First-principles data

compound & symmetry & case & method & result \\
\hline
Hf3MoFe8 & R3m & - & r2SCAN meta-GGA & volume per atom 14 Å³/atom \\
Li$_4$Y$_3$SbSe$_8$ & R-3m & - & r2SCAN meta-GGA & average Bader charge of Li 0.91 e; average Bader charge of Y 1.96 e; average Bader charge of Sb 1.10 e; average Bader charge of Se -1.33 e \\
ordered Mg$_{0.8}$Zn$_{0.2}$In & P-1 & - & r2SCAN meta-GGA & minimum magnesium–indium bond distance d$_{min}$ 3.03 angstrom; minimum zinc–indium bond distance d$_{min}$ 3.09 angstrom \\
ZrMnRh$_2$ & Fm-3m & - & r2SCAN meta-GGA & interband contribution to ε$_2$ at 3 eV 16; interband contribution to ε$_2$ at 5 eV 12 \\
K5Li2NdF10 & Pnma & - & r2SCAN meta-GGA & average Bader charge of K 0.88 e; average Bader charge of Li 0.90 e; average Bader charge of Nd 2.39 e; average Bader charge of F -0.86 e \\
CaTiSb2 & R-3m & - & HSE06 hybrid DFT & calculated band-gap energy (incl. SOC) 0.00 eV \\
Sc$_8$AsSe$_4$S$_3$ & R-3m & - & r2SCAN meta-GGA & heat of formation -1.9 eV/atom \\
PuCuPF & P4/nmm & - & r2SCAN meta-GGA & total magnetic moment per atom 1.3 μ_B/atom \\
LaTa$_2$Co$_9$ & R-3m & - & r2SCAN meta-GGA & electronic density of states at the Fermi level N(E$_F$) 0.94 per eV per atom \\
Sc4Rh5Cu & P4/mmm & - & r2SCAN meta-GGA & heat of formation -0.9 eV/atom \\
BaRhIrGe$_2$ & I-4m2 & recoil-free γ-ray resonance absorption by iridium-193 & r2SCAN meta-GGA & δ(Ir) relative to metallic Ir -0.38 mm/s \\
Na$_3$Cu$_2$IrO$_6$ & C2/m & - & HSE06 hybrid DFT & calculated direct band gap 0.50 eV \\